At the r²SCAN level, KAg₂(10-10) surface in P6₃/mmc, hexagonal shows a surface energy of 0.32 J/m².

According to GGA-PBE, SrNi₂Ge₂(112) surface in I4/mmm, tetragonal (no spin) has a surface energy of 1.00 J/m².

At the r2SCAN+rVV10 level, PbCdBr₃(10-11) surface in R-3, rhombohedral (remark: perhaps lowered by a distortion) shows a surface energy of 0.15 J/m².

At the optB86b-vdW level, Cd₂GeI₆(01-12) surface in R-3m, rhombohedral shows a surface energy of 0.26 J/m².

According to r2SCAN+rVV10, RaAuBi(112) surface in I4₁md, tetragonal has a surface energy of 0.59 J/m².

According to r²SCAN, Ba₄PdPt₃(10-10) surface in P-3m1, trigonal has a surface energy of 0.59 J/m².

At the r²SCAN level, ZrCu₂Zn(111) surface in Fm-3m, cubic shows a surface energy of 1.94 J/m².

According to r²SCAN, chalcopyrite-type LiPN₂(100) surface has a surface energy of 2.34 J/m².

At the r2SCAN+rVV10 level, the (001) surface of CaZrTe in I4/mmm shows a surface energy of 0.57 J/m².

At the rev-vdW-DF2 level, the (0001) surface of HgF2 in P-3m1 shows a surface energy of 0.13 J/m².

At the GGA-PBE level, LiMg₂Si(311) surface in Fm-3m, cubic (another cut) shows a surface energy of 0.17 J/m².

According to optB86b-vdW, Cu₂GeI₄(001) surface in P2/m, monoclinic has a surface energy of 0.14 J/m².

According to r2SCAN+rVV10, Yb₄Sb₂O(112) surface in I4/mmm, tetragonal has a surface energy of 1.10 J/m².

At the r²SCAN level, the (001) surface of BaPaRhIr in Pmmn shows a surface energy of 0.18 J/m².

According to GGA-PBE, CsThRu₄As₄(001) surface in P4/mmm, tetragonal (another cut) has a surface energy of 0.40 J/m².

According to r²SCAN, BaCu₂Ga(0001) surface in R-3m, rhombohedral has a surface energy of 0.76 J/m².